Calculated properties

Hf2NCl2 (R-3m) by DFT-r2SCAN -> mean plasma frequency within the layers in r2SCAN 5.54 eV